Computed values

crystal & system & functional & remark & result \\
\hline
Pca2_1 Hf0.5Zr0.5O2 (011) slab in vacuum (8 cation layers) & polar axis c, Hf and Zr in alternate planes, in-plane lattice relaxed, with areas as cut, with 1 × (OH⁻ added on the positive face and H⁺ added on the negative face) per 37 Å² cell & HSE06 on r2SCAN+rVV10 geometries & not checked against measurements; sensitive to the arrangement of H; the k-mesh can miss a band edge & electron affinity (EA) based on the bulk conduction band edge, on the face with positive polarisation charge 2.42 eV; Eea relative to the bulk conduction-band edge (negatively polarised face) 1.26 eV \\
vacuum-separated HfO2 (-111) slab containing 8 cation layers and constructed from the monoclinic structure (space group P21/c) & in-plane lattice relaxed, with areas as cut, bare & r2SCAN+rVV10 & not checked against measurements; the k-mesh can miss a band edge & electron affinity E_vac − EC (bulk EC, avg. of both faces) 2.73 eV \\
a free-standing (101) film of 5 cation layers cut from tetragonal (P42/nmc) ZrO2 & indexed on a 3.6 × 3.6 × 5.2 Å cell, at +1.5% biaxial strain, bare & r2SCAN+rVV10 & not checked against measurements; it may have no barrier to the lower form; only metastable; the k-mesh can miss a band edge & electron affinity E_vac − EC (bulk EC, avg. of both faces) 2.92 eV \\